Compound, Space group, Method, Remark, Formation energy referenced to the P4/mmm phases of MgY2ScN and ZnY2ScN [meV/atom]
ordered Mg0.5Zn0.5Y2ScN, No. 139, optB86b-vdW, doubtful: the cell and its end members may not have kept one structure, 7.974